Computed values

1. Y2IrI2 (space group #164): r²SCAN+rVV10 calculated density 6.68 g/cm3, atomization energy per atom 5.05 eV/atom, total density of states (TDOS) at E_F 0.565 per eV per atom
2. SrZnH (space group #62): r²SCAN+rVV10 calculated density 4.17 g/cm3, E_hull (compound itself excluded from the hull) 115 meV/atom, atomization energy per atom 2.34 eV/atom, total density of states (TDOS) at E_F 0.28 per eV per atom
3. Rb2GaCrI6 (space group P-1): r²SCAN calculated density 4.42 g/cm3, E_hull (compound itself excluded from the hull) 75 meV/atom, atomization energy per atom 2.54 eV/atom
4. vacancy-ordered double perovskite Cs2TiCl6: r²SCAN+rVV10 calculated density 3.34 g/cm3, E_hull (compound itself excluded from the hull) -73 meV/atom, atomization energy per atom 3.83 eV/atom; vs experiment: density 3.28 g/cm³ (298 K)
5. NaOH (space group #8): r²SCAN calculated density 2.18 g/cm3, E_hull (compound itself excluded from the hull) 11 meV/atom, atomization energy per atom 3.51 eV/atom; vs experiment: NaOH (Cmcm): density 2.03 g/cm³, cohesive energy 999.75 kJ/mol (enthalpy of atomisation at 298 K)
6. SrPdAsP (space group #38): r²SCAN+rVV10 calculated density 5.49 g/cm3, atomization energy per atom 4.17 eV/atom, total density of states (TDOS) at E_F 0.162 per eV per atom
7. TcP3 (space group #62): r²SCAN calculated density 4.76 g/cm3, E_hull (compound itself excluded from the hull) 217 meV/atom, atomization energy per atom 4.41 eV/atom
8. Cs2Mo3Sb3 (space group #187): r²SCAN+rVV10 calculated density 5.94 g/cm3, E_hull (compound itself excluded from the hull) 51 meV/atom, atomization energy per atom 3.77 eV/atom, total density of states (TDOS) at E_F 0.60 per eV per atom
9. Cs2SiH6 (space group Fm-3m): r²SCAN+rVV10 calculated density 3.32 g/cm3, E_hull (compound itself excluded from the hull) -122 meV/atom, atomization energy per atom 2.58 eV/atom
10. Sc2O2S (space group #194): r²SCAN+rVV10 calculated density 3.81 g/cm3, E_hull (compound itself excluded from the hull) -46 meV/atom, atomization energy per atom 6.83 eV/atom
11. CaPdBN (space group #129): r²SCAN calculated density 5.28 g/cm3, E_hull (compound itself excluded from the hull) 12 meV/atom, atomization energy per atom 5.33 eV/atom, total density of states (TDOS) at E_F 0.09 per eV per atom
12. CaGeO3 wollastonite (space group #2): r²SCAN calculated density 3.69 g/cm3, E_hull (compound itself excluded from the hull) 12 meV/atom, atomization energy per atom 5.42 eV/atom; vs experiment: density 3.75 g/cm³ (wollastonite type)